CaGeTe2 (#166), at 4 GPa; PBEsol (remark: without LO-TO splitting); highest optical phonon frequency at Γ 218 cm⁻¹
ordered Ba1.5Sr0.5Ag2S3 (#8), on the lattice of Ba3SrAg4Se6; PBEsol; theoretical E_g^dir 1.123 eV
TaAs (#109), +3% shear strain between [001] and [110]; vdW-DF2; frequency of the lowest Γ-point optical mode (negative values denote imaginary frequencies) 107.2 cm⁻¹
Ba2MgTeO6 (Fm-3m); MACE-MPA-0+D3(BJ) (machine-learned potential); arithmetic mean of the Voigt and Reuss shear moduli 70.32 GPa; aggregate Young's modulus Y (VRH) 174.9 GPa; Poisson's ratio ν_H in the Hill approximation 0.244; longitudinal sound velocity v_l (polycrystalline) 5.721 km s⁻¹; aggregate shear-wave velocity V_S 3.329 km s⁻¹; Debye temperature Θ_D from the average sound velocity 459.8 K